a ferroelectric Pca2_1 ZrO2(001) film sandwiched between Ti-terminated TiN(111) electrodes under short-circuit conditions (slab spanning 10 cation planes, NaCl-structure TiN constrained to the film's in-plane lattice, one domain, abrupt interfaces, P referenced to cubic fluorite and directed away from the interface where plane numbering starts) was studied in r²SCAN+rVV10 (remark: not checked against measurements), where its DOS at the Fermi level in cation layer 1 equals 0.23 per eV per cation, its DOS at the Fermi level in cation layer 2 equals 0.018 per eV per cation, its DOS at the Fermi level in cation layer 3 equals 0.0021 per eV per cation, its DOS at the Fermi level in cation layer 4 equals 0.00031 per eV per cation, its DOS at the Fermi level in cation layer 5 equals 0.00052 per eV per cation and its DOS at the Fermi level in cation layer 6 equals 0.0018 per eV per cation.

Within r2SCAN, Zr-substituted In2O3 (Ia-3, 1.56% of In atoms replaced, dopant density 4.8×10²⁰ cm⁻³) (neutral dopant in a periodic supercell, site coordinated by 6 O, undoped r2SCAN lattice parameters, site symmetry 2, without SOC) (remark: not checked against measurements; another form is close in energy, and other methods may prefer it) is found to have a doping-induced valence band edge shift (aligned at the host cores) of -0.024 eV, a remaining spectral weight at the top of the valence band of 96 %, a Zr character at the top of the valence band of 0.0 %, a change in CBM energy due to doping, with the host atom cores as reference of 0.023 eV, a spectral weight PKm(k) of the conduction band edge state of 99 % and a percentage contribution of zirconium to the conduction band minimum (CBM) of 0.3 %.